{"compound": "PtCu₂Al", "space_group": "#123", "method": "HSE06 hybrid DFT", "formation energy [eV per atom]": -0.55}
{"compound": "MgHg₃S₂Te₂", "space_group": "#160", "method": "HSE06 hybrid DFT", "remark": "doubtful: it includes the strain energy of another functional's geometry", "formation energy [eV per atom]": -0.53}
{"compound": "LuCuO2", "space_group": "R-3m", "method": "DFT (PBEsol)", "formation energy [eV per atom]": -2.37}
{"compound": "BaSrPtI", "space_group": "#11", "method": "optB86b-vdW", "remark": "doubtful: it includes the strain energy of another functional's geometry", "formation energy [eV per atom]": -1.29}
{"compound": "Ti4Pt4Si3Ge", "space_group": "P-43m", "method": "mBEEF", "formation energy [eV per atom]": -1.05}
{"compound": "LiInO₂", "space_group": "#156", "method": "RPA@r²SCAN", "remark": "doubtful: it includes the strain energy of another functional's geometry", "formation energy [eV per atom]": -1.97}
{"compound": "MgHfPd₂", "space_group": "#225", "method": "DFT (PBEsol)", "formation energy [eV per atom]": -0.70}
{"compound": "CuAu₂AsS₄", "space_group": "#121", "method": "optB88-vdW", "remark": "doubtful: it includes the strain energy of another functional's geometry", "formation energy [eV per atom]": -0.06}
{"compound": "PbSc₂GeO₆", "space_group": "#146", "method": "RPA@r²SCAN", "formation energy [eV per atom]": -2.63}
{"compound": "FeTaCSe₂", "space_group": "#156", "method": "BEEF-vdW", "formation energy [eV per atom]": -0.38}
{"compound": "SrCu₃O₄", "space_group": "#123", "method": "HSE06 hybrid DFT", "remark": "doubtful", "formation energy [eV per atom]": -1.20}
{"compound": "BaMgTl3", "space_group": "I-4m2", "method": "r2SCAN meta-GGA", "formation energy [eV per atom]": -0.32}
{"compound": "Cd4HgS4Se", "space_group": "R3m", "method": "LAK", "remark": "doubtful: it includes the strain energy of another functional's geometry", "formation energy [eV per atom]": -0.74}
{"compound": "Ti₅Te", "space_group": "#12", "method": "HSE06 hybrid DFT", "formation energy [eV per atom]": -0.26}
{"compound": "Pt3Se2S6", "space_group": "P1", "method": "HSE06 hybrid DFT", "formation energy [eV per atom]": -0.15}
{"compound": "MgNiCuZn", "space_group": "#216", "method": "SCAN", "remark": "doubtful: it includes the strain energy of another functional's geometry", "formation energy [eV per atom]": -0.14}